With rev-vdW-DF2//r2SCAN+rVV10, we obtain for Si(111):Cl (one Cl per top Si atom) after 5.2 nm⁻² of the Cl is displaced by F (cell area 1.15 nm²) (remark: r2SCAN+rVV10 missed its lab check on level shifts) a vacuum level offset between the modified and unmodified surfaces (modified minus unmodified), referenced to the bulk-like region of the slab of 0.47 eV. With r2SCAN with HSE06 band edges, we obtain for an Al atom occupying a Si lattice site in β-Si3N4 (remark: the host's gap may be too narrow; this method missed its lab check) a (0/−) CTL above the VBM of 0.87 eV and a (0/−) CTL below the CBM of 4.90 eV. With r2SCAN+rVV10, we obtain for a free-standing (010) slab of polar orthorhombic (Pca21) HfO2 with 6 cation layers (bulk P ∥ c, 1×2 cell, adsorbate-free) (remark: not checked against measurements; the k-mesh can miss a band edge) an ionisation energy I (mean of top and bottom faces) of 7.44 eV, an electron affinity referenced to the mean vacuum level of the two surfaces of 3.12 eV and a calculated band gap (counting any surface states) of 4.31 eV. Calculations on YCu2Ge2 (space group I4/mmm) (r2SCAN structure) with HSE06 + Boltzmann transport with a constant mean free path (remark: the same calculation in r2SCAN missed its lab check) yield an ordinary RH (B ∥ a, B → 0, 295 K) of 3.91 ×10⁻¹⁰ m³/C, an ordinary weak-field Hall coefficient at 295 K with the field along the c axis (negative for electron-like carriers) of 0.915 ×10⁻¹⁰ m³/C and a directionally averaged low-field Hall coefficient R0 at T = 295 K of 2.91 ×10⁻¹⁰ m³/C. With a collision-limit estimate on ωB97M-V//PBE0-D3(BJ), we obtain for the gas-phase reaction [MoI5]2 → 2 MoI5 (remark: not checked against measurements; spin-contaminated; a ground state's spin is unsure; at the collision or kT/h limit) an upper bound on log10(k∞/s⁻¹) at 200 °C of 13.0. Calculations on an O atom (of a hydroxyl; neighbours Ga at 1.91 Å (which has 5 O), In at 2.27 Å (6 O), In at 2.57 Å (6 O); H at 0.982 Å; 0.98 Å from the defect) at interstitial H (charge +1; as a hydroxyl; nearest metals Ga at 2.4 Å, In at 2.5 Å, In at 2.7 Å, In at 2.9 Å and In at 3.0 Å) in non-crystalline InGaZnO4 with LAK ΔSCF on r2SCAN geometries (remark: a learned potential made the glass; without the cell's charged background, about 0.2 eV higher per unit of positive charge) yield a ΔBE(O 1s) relative to the O mean in the defect-free film of 1.85 eV. Calculations on Al at the Σ11 (332)[1-10] symmetric tilt grain boundary in fcc Cu (substitutional (Cu replaced), solute loading 3.34 atoms per nm²) with LAK + Landauer transport (remark: the same calculation in r2SCAN missed its lab check on pure metals' clean boundaries; may not be converged) yield a change in specific resistance relative to the clean grain boundary of 0.038 fΩ m², an areal resistance of 0.224 fΩ m², an average reflection probability R of 20.1 % and a Landauer conductance per unit cross-sectional area of 0.8956 ×10¹⁵ S/m². With r2SCAN+rVV10, we obtain for an interstitial C atom in cubic GaSb a shortest C–Ga separation, defect charge +1 of 1.92 Å, a shortest C–Ga separation, defect charge 0 of 1.96 Å and a shortest C–Ga separation, defect charge -1 of 1.98 Å. Calculations on the ionizing electron collision that splits a free BF molecule to give F + B⁺ + 2e with PBE0-D3(BJ)//ωB97X-D3(BJ) (remark: not checked against measurements) yield a 0 K thermochemical threshold energy of 16.32 eV. With r2SCAN meta-GGA, we obtain for an O atom (bonded to 3 In and 1 Zn; 3.44 Å from the defect) at interstitial H (charge -1; as a hydroxyl; nearest metals Zn at 2.6 Å, In at 2.6 Å, In at 2.7 Å, Ga at 2.8 Å and Ga at 3.1 Å) in amorphous In-Ga-Zn-O (In:Ga:Zn = 4:2:3) (remark: not checked against measurements; a learned potential made the glass; it may ionize in a larger cell; metals trap two of the electrons, and in HSE06 such forms are almost never as stable as charge +1; without the cell's charged background, about 0.2 eV higher per unit of positive charge; with the core hole its sign may differ) an O 1s binding energy shift in the initial-state approximation, relative to the O mean in the pristine film of -0.30 eV and an initial-state ΔBE(O 1s) vs. the same atom without the defect of 0.03 eV. With r2SCAN meta-GGA, we obtain for wurtzite-structure AlN containing 25 at.% zinc and 25 at.% titanium relative to total cations (zero stress, single Al24Zn12Ti12N48 SQS, lowest-energy unconstrained switching path found, 48 f.u. reversed) (remark: not checked against measurements; may be too low) a polarization reversal barrier of 74.5 meV per formula unit. Calculations on an interstitial W atom in Y3Al5O12 garnet (μi = μi(pure element) for every species) with HSE06 hybrid DFT (remark: a lower state may be missing; a hybrid suits this metal reservoir poorly; not checked against measurements) yield a formation energy with the Fermi level at midgap of 6.46 eV, a preferred defect charge q with the electron chemical potential at mid-gap of 4 e, a formation energy in the +5 charge state with the Fermi level at the valence band maximum of -8.13 eV, a formation energy in the +4 charge state with the Fermi level at the valence band maximum of -6.13 eV, a formation energy in the +3 charge state with the Fermi level at the valence band maximum of -2.84 eV and a formation energy in the +2 charge state with the Fermi level at the valence band maximum of 1.51 eV. Calculations on an isolated slab with 5 metal-atom layers built from bulk P42/nmc Hf0.5Zr0.5O2 in the (101) orientation (orientation given in the axes of a 3.6 × 3.6 × 5.2 Å cell, Hf planes alternating with Zr planes, 4 H2O per surface, in-plane cell area 45 Å²) with r2SCAN on r2SCAN+rVV10 geometries (remark: not checked against measurements; it may have no barrier to the lower form; sensitive to the arrangement of H; only metastable) yield a magnitude of the vacuum-level step across the film of 0.03 eV. Calculations on the complex formed by an O vacancy and an interstitial H atom in rock-salt MgO (charge +1, Oh symmetry) with PBEsol at r2SCAN's lattice (remark: the H fills the vacancy) yield an interatomic distance d_H–Mg from the defect H, averaged over 6 adjacent Mg atoms of 2.197 Å. Calculations on the gas-phase ion-pair formation e⁻ + TiCpBr2 → TiCpBr⁺ + Br⁻ + e⁻ with PBE0-D3(BJ)//ωB97X-D3(BJ) (remark: not checked against measurements) yield a 0 K thermochemical threshold energy of 7.26 eV. With harmonic transition-state theory on r2SCAN+rVV10//rev-vdW-DF2, we obtain for CH3C(CH3)N_ads → CH3C(CH2)N_ads + H_ads on silicon-terminated Mo3Si(110) (remark: the same calculation in rev-vdW-DF2 missed its lab check on barriers) a log10 of the forward rate coefficient in s⁻¹ at 200 °C of 2.0, a log10 of the forward rate coefficient in s⁻¹ at 300 °C of 3.7, a log10 of the forward rate coefficient in s⁻¹ at 400 °C of 4.9 and a lg(k_rev/s⁻¹) at 300 °C, site-normalised, unit coverages of 6.3. With ωB97X-D3(BJ), we obtain for gaseous Sr(O2CH) (name: (formato)strontium) a Hirshfeld charge on Sr of 0.49 e, a Hirshfeld charge on the formato ligand of -0.49 e, a Hirshfeld spin density on Sr of 0.97 and a Hirshfeld spin population on the formato ligand of 0.03. With r2SCAN + T-matrix, we obtain for a Ge atom occupying a P lattice site in cubic BP (q = -1) (remark: not checked against measurements) a resonant frequency of phonon–defect scattering of 5.6 THz. Calculations on the reaction NiCp(NO)* + H* → Ni(NO)* + CpH* on Al/Ni-terminated NiAl(110) with rev-vdW-DF2 (remark: this method puts whole depositions too far uphill) yield a reaction energy at infinite separation of the adsorbed species of 1.42 eV. With rev-vdW-DF2//r2SCAN+rVV10, we obtain for the F-terminated α-cristobalite SiO2(101) surface (4.9 F/nm²) after adsorption of 2.5 HF molecules per nm² (cell area 1.63 nm²) (remark: a rebuilt layer, which a real surface needn't reach) a vacuum level offset between the modified and unmodified surfaces (modified minus unmodified), referenced to the bulk-like region of the slab of 0.13 eV. With a collision-limit estimate on PBE0-D3(BJ) with Lindemann falloff, we obtain for the gas-phase reaction ZrI3 → ZrI2 + I (remark: not checked against measurements; a ground state's spin is unsure) a log10 of an upper bound on the rate constant in s⁻¹ at 300 °C, in 100 Pa of N2 of -18.7. With r2SCAN+rVV10, we obtain for La substituting for Zr paired with an O vacancy at the 180° domain wall on (010) in polar orthorhombic (Pca2₁) ZrO2 (opposite sign of tetragonal distortion in the two domains, no polar-layer offset, local Pbca structure, defect of charge +1 at fractional coordinates (0, 0, 0) and (0.25, -0.25, -0.25) of the paraelectric parent, 3-coordinated oxygen site, wall area 54 Å² per defect, oxygen crosses the cation plane as the wall moves) (remark: not checked against measurements) an activation energy for motion of an equal area of pristine domain wall of 0.656 eV. With optB88-vdW//rev-vdW-DF2, we obtain for the reaction cyclo[CH(SiCl2)CHCHCHCH]* → cyclo[CH(SiCl)CHCHCHCH]* + Cl* on Ni/Si-terminated NiSi(111) (remark: the same calculation in rev-vdW-DF2 missed its lab check) an activation energy from the adsorbed reactant of 0.05 eV. Calculations on the reaction Ru(EtCp)2(g) + 28 O3(g) → Ru(s) + 14 CO2(g) + 9 H2(g) + 28 O2(g) with r2SCAN+rVV10//rev-vdW-DF2 (remark: this method missed its lab check, putting depositions too far uphill) yield an electronic contribution to the reaction energy of -103.39 eV, a ΔrG at 200 °C, pi = 1 bar for every gas of -118.82 eV, a ΔrG at 300 °C, pi = 1 bar for every gas of -121.81 eV and a ΔrG at 400 °C, pi = 1 bar for every gas of -124.76 eV. With B2GP-PLYP-D3(BJ)//ωB97X-D3(BJ), we obtain for the gas-phase dissociative ionization e⁻ + InMe(NHtBu) → InMe⁺ + NHtBu + 2 e⁻ (remark: not checked against measurements) a 0 K thermochemical threshold energy of 8.71 eV. Calculations on the reaction O(surface) + 2 HCl(g) → 2 Cl(surface) + H2O(g) on anatase-phase TiO2(101) slab, bare at the start, after O → 2 Cl replacement at 5.2 O sites per nm² (cell area 1.16 nm²) with r2SCAN+rVV10 (remark: not checked against measurements) yield a mean ΔE_rxn from zero up to this coverage of -0.74 eV and an average ΔE of reaction over the coverage range from 3.4 per nm² to the present coverage of -0.34 eV. Calculations on an O atom (of a hydroxyl; neighbours In at 2.21 Å (which has 6 O), In at 2.21 Å (5 O), In at 2.21 Å (6 O); H at 0.999 Å; 1.0 Å from the defect) at interstitial H (charge +1; as a hydroxyl; nearest metals Ga at 2.4 Å, In at 2.6 Å, In at 2.6 Å, Zn at 2.7 Å and In at 2.8 Å) in amorphous In-Ga-Zn oxide (In:Ga:Zn = 3:1:2) with r2SCAN with a full core hole (remark: such values missed their lab check; a learned potential made the glass) yield a chemical shift of the O K absorption edge onset vs. the same atom with the defect absent of 2.16 eV and a defect-induced shift of the same atom's O K-edge absorption centroid of 1.17 eV. With ωB97M-V/C-PCM//B3LYP-D4, we obtain for Hf–O bond cleavage in Hf(OH)3-OHf(OH)3 (a cluster model of HfO2) by OH⁻ in aqueous solution (extra explicit H2O: 4, etchant: 1 mol/L, reaction type: hydrolysis) (remark: this method missed its lab check; the metal has fewer neighbors than in many solids, so may react far more easily than its film; the metal may hold too few waters; ωB97M-V's barriers on metals are below measured ones; forms with a further bridge, which can be much lower, were left out) a free energy of activation ΔG_act (25 °C, max. rise from reactants or any prior minimum) of 66.4 kJ/mol and a log10 of the pseudo-first-order Eyring rate constant per bond in s⁻¹ at 25 °C and 1 mol/L etchant of 1.2. Calculations on an N dangling bond (backed by two Si) near the interface of Si3N4 on Si(001) (3.0 Å into the amorphous Si3N4 from interface 1, total charge 0, reaction: N• + H2 → N-H + H) with HISS (remark: one path at one site in one model; the released atom ends up bonded, not free; an end point may not be fully relaxed; more than one step, with one saddle converged; the path dips below its end; not checked against measurements) yield an activation energy for the reverse reaction, Ea,r of 1.29 eV. With HSE06 (relaxed in HSE06), we obtain for F interstitial in amorphous In-Ga-Zn-O (In:Ga:Zn = 3:1:1) (site of a threefold-coordinated fluoride anion at charge -1, F–In distances of 2.15, 2.27 and 2.38 Å, Fermi energy at the conduction band edge, with respect to ½F2) (remark: a learned potential made the glass; not checked against measurements; one site in one model; includes a lasting rearrangement of the glass) a formation energy in charge state -1 of -2.64 eV. Calculations on outward diffusion of O at the Si-terminated C54-TiSi2(111) surface (axes a < b < c, 1.5 O atoms/nm², from its most stable site up to 2.15 Å deep to that on the surface) with RPBE on rescaled rev-vdW-DF2 geometries (remark: not checked against measurements; the clean surface is partly reconstructed) yield an overall activation energy (no ZPE) of 0.09 eV. Calculations on charge-compensated Mg-doped tetragonal HfO2 (P42/nmc) with Mg on 3.12% of cation sites and vacancies on 1.56% of O sites (lattice-matched to the polar phase's (001) plane under -2% biaxial strain, own minimum-energy orientation, cation disorder from a single Hf31MgO63 SQS) with r2SCAN+rVV10 (remark: the cell is held, and may deform if free) yield an effective phonon frequency of the polar modes of 182 cm-1.